With MEAM (force field), we obtain for MnFe6Co [P4/mmm] (ε_biax = -1% in the (001) plane) a cell volume per atom of 12 Å3/atom.

With PET-MAD-S 1.6 (machine-learned potential), we obtain for CsCl-type CsBr [Pm-3m] (at 1.5 GPa) a cell volume per atom of 37 Å3/atom.